Calculated properties

GaAs/Ge(001) interface containing O interstitials, incorporated dose: 0.78x10^14 at/cm2 | r²SCAN (remark: a nearly equal site gives another shift) | energy of segregation from the germanium interior to the interface: -0.07 eV | E_seg (relative to bulk GaAs): -0.55 eV | band line-up shift (GaAs minus Ge): 0.03 eV
MoPt2Si3 on Si(110) | r²SCAN | specific interface energy γi: 0.95 J m⁻²